DFT results

[AM05] Nb2IrPt5 (I4/mmm): computed band gap = 0.00 eV
[r2SCAN0] Cs2InScS4 (#164), using the Rb2InScS4 cell parameters: computed band gap = 3.76 eV
[r2SCANh] ScSb3Se4TeS (Pm): computed band gap = 0.86 eV
[WC] Nb2GaP (#166), using the Zr2GaP cell parameters: computed band gap = 0.00 eV